Simulation summary

Task: estimate the PBEsol result for Sn on Ni's site next to a vacancy of Ni in MnP-type NiSi in Pnma (in the lowest form on its migration path) (remark: a rival form or path lies close; not checked against measurements).
Answer: relaxation volume 9.1 Å3

Q: What does r²SCAN ΔSCF give for a Ga atom (with a share of the trapped electrons; neighbours O at 1.92, 1.92 and 1.93 Å; H at 2.15 Å; nearest metal Ga at 2.44 Å; 1.54 Å from the defect) at an O vacancy holding one H (charge -1; as H on metal; the missing O was bonded to 3 Ga; nearest metals Ga at 1.5 Å, Ga at 1.7 Å, Ga at 1.9 Å, Ga at 3.3 Å and Ga at 3.5 Å) in a-Ga-Zn-O (cation ratio Ga:Zn = 5:1) (remark: not checked against measurements; a learned potential made the glass; metals trap two of the electrons, and in HSE06 such forms are almost never as stable as charge +1; without the cell's charged background, about 0.2 eV higher per unit of positive charge)?
A: The Ga 2p core-level shift (CLS) from the mean Ga binding energy in the pristine film is -0.46 eV.

Q: What does r²SCAN on r²SCAN+rVV10 geometries give for a C atom (bonded to 2 H, C and S) of intact adsorbed EtSH on clean C54 TiSi₂(001) surface (adsorption density 0.64 nm⁻²) (remark: the thin slab distorts; the surface is metastable, as it has a lower form)?
A: The ground-state q_Bader(C) is -0.09 e, the C Bader charge (core-hole state, incl. hole charge) is -1.07 e and the Bader electrons gained by the adsorbate upon core-hole creation (overestimates the charge transfer) is 0.63.

Q: What does PBE0-D3(BJ)/SMD//B3LYP-D4 give for the aqueous oxidation of the Ge-H bond of GeH(GeH3)2-H (a cluster model of germanium) by HO2⁻ (4 further explicit waters, etchant at 1 mol/L, one-step oxidation) (remark: this method missed its lab check; the change with temperature is unreliable; B3LYP-D4 and ωB97M-V disagree, so the saddle may be misplaced; ωB97M-V's barriers for Ge and SiGe are far above those from measured etch rates)?
A: The decadic logarithm of the Eyring–Polanyi rate per bond in s⁻¹ at 80 °C with etchant at 1 mol dm⁻³ is -3.9.

Task: estimate the rev-vdW-DF2//r²SCAN+rVV10 result for the reaction OH* + PhCOOH → C7H5O2* + H2O (PhCOOH = benzoic acid) on amorphous HfO2 with 6.7 OH per nm² (1.19 nm² cell) (remark: not checked against measurements; one patch of a glass that a learned potential made; other bonds change too).
Answer: reaction energy to the fully separated products, referenced to the separated reactants 0.20 eV and energy of desorption of the volatile product 1.60 eV

Task: estimate the rev-vdW-DF2 on r²SCAN+rVV10 geometries result for Ru single atom on free-standing 1H-phase MoS₂ monolayer with one Nb dopant occupying one Mo site (remark: the same calculation in r2SCAN+rVV10 missed its lab check).
Answer: E_ads at the most favorable site, referenced to the isolated atom, positive for binding 4.11 eV, relative energy of the permeation transition state (reference: isolated atom) -1.12 eV, most favorable site energy, adatom on the perfect sheet as reference -0.91 eV and relative energy of the pass-through transition state (zero: adatom on pristine sheet) 2.08 eV

Task: estimate the HSE06 on r²SCAN+rVV10 geometries result for Pca2_1 ZrO₂:(Gd,Si) with 6.25% Gd and 3.12% Si on the cation sublattice and 1.56% charge-compensating V_O on the O sublattice (zero pressure, single Zr₂₉Gd₂SiO₆₃ SQS realization, uniform (no nucleation or domain walls) switching through the tetragonal phase) (remark: 4f levels left out).
Answer: calculated energy band gap (at the transition state) 5.13 eV

Task: estimate the r²SCAN+rVV10 result for Si(nPr)(OMe)3 adsorbed on α-cristobalite SiO2(101) with 4.9 single silanols per nm² (not dissociated, surface concentration 0.61E14 cm-2).
Answer: surface preparation energy (distortion to the adsorption geometry) 0.37 eV, adsorbate strain energy (distortion/interaction analysis) 0.11 eV, interaction energy between the deformed adsorbate and the deformed surface -1.62 eV and change in nonlocal dispersion energy on adsorption -0.43 eV

Task: estimate the r2SCAN result for an In atom (bonded to 6 O; 3.12 Å from the defect) at interstitial H (charge -1; as a hydroxyl; nearest metals Zn at 2.4 Å, Zn at 2.4 Å, In at 2.6 Å, In at 2.7 Å and In at 2.9 Å) in amorphous In-Ga-Zn oxide (In:Ga:Zn = 3:1:2) (remark: such values missed their lab check, which had only other elements; a learned potential made the glass; the structure isn't a minimum in HSE06; it may ionize in a larger cell; metals trap two of the electrons, and in HSE06 such forms are almost never as stable as charge +1; includes a lasting rearrangement of the glass).
Answer: C_Q(¹¹⁵In) 88 MHz and asymmetry parameter of the nuclear quadrupole interaction 0.43

Q: What does PBEsol ΔSCF on r²SCAN+rVV10 geometries give for an N atom (bonded to 2 C and Zr, and to Rh of the surface; one of 3 alike) of intact adsorbed Zr(NMe2)4 on bare Rh(111) (coverage 1.01 per nm²) (remark: its lab check passed, but had no case like this)?
A: The N 1s core-electron binding energy (CEBE) from EF on a scale anchored to one measured line is 398.63 eV.

Task: estimate the ωB97M-V//ωB97X-D3(BJ) result for gaseous ZnH(OEt) (name: ethoxohydridozinc) (remark: not checked against measurements).
Answer: VIE 9.50 eV and adiabatic ionization energy 9.10 eV

Task: estimate the r²SCAN-D4//ωB97X-D3(BJ) result for the gas-phase dissociative ionization e⁻ + HfCl3(NH3) → HfCl2(NH3)⁺ + Cl + 2 e⁻ (remark: not checked against measurements).
Answer: thermochemical threshold Eth(0 K) 11.16 eV